Calculations on Ti₃Ta₂Co₄Cu intermetallic (P4mm, #99) with MACE-MPA-0 (machine-learned potential) (remark: doubtful: it relaxed to a cell whose proportions differ from the given one's by over 8%) yield a C44 of 64.34 GPa, a VRH Poisson's ratio of 0.382, a polycrystalline longitudinal sound velocity of 4.861 km/s, a polycrystalline shear wave velocity of 2.127 km/s and a θ_D^el of 298.2 K.
With PET-MAD-S 1.6 (machine-learned potential), we obtain for ZnCdSeTe (P3m1, #156) a C44 of 13.31 GPa, a VRH Poisson's ratio of 0.328, a polycrystalline longitudinal sound velocity of 3.574 km/s, a polycrystalline shear wave velocity of 1.807 km/s and a θ_D^el of 197.1 K.
Calculations on InGaSeTe (R3m, #160) with PET-OMAD-S+D3(BJ) (machine-learned potential) yield a C44 of 16.23 GPa.
Calculations on K2NiF4-type Sr₂SnO₄ (I4/mmm, #139) (at 4 GPa) with rigid-ion Morse (force field) yield a C44 of 41.86 GPa, a VRH Poisson's ratio of 0.298, a polycrystalline longitudinal sound velocity of 6.032 km/s, a polycrystalline shear wave velocity of 3.236 km/s and a θ_D^el of 440.8 K.
With PET-OMat-S (machine-learned potential), we obtain for WPd₂NiSi₂ (tungsten palladium nickel silicide) (P3m1, #156) a C44 of 19.14 GPa, a VRH Poisson's ratio of 0.439, a polycrystalline longitudinal sound velocity of 4.528 km/s, a polycrystalline shear wave velocity of 1.493 km/s and a θ_D^el of 211.3 K.
Calculations on Ni₂Ge₃ (nickel germanide) (P-3m1, #164) with PET-OMat-S (machine-learned potential) yield a C44 of 17.00 GPa, a VRH Poisson's ratio of 0.433, a polycrystalline longitudinal sound velocity of 4.207 km/s, a polycrystalline shear wave velocity of 1.446 km/s and a θ_D^el of 198.6 K.
With rev-vdW-DF2, we obtain for scacchite (MnCl₂) (remark: not the ground state) a C44 of 5.83 GPa, a maximum local spin moment of 4.435 μ_B and a VRH Poisson's ratio of 0.288.
Calculations on Hf₃Ti₂Si₃ (hafnium titanium silicide) (P6₃/mcm, #193) with PET-OMAD-S (machine-learned potential) yield a C44 of 67.94 GPa, a VRH Poisson's ratio of 0.257, a polycrystalline longitudinal sound velocity of 5.120 km/s, a polycrystalline shear wave velocity of 2.927 km/s and a θ_D^el of 379.1 K.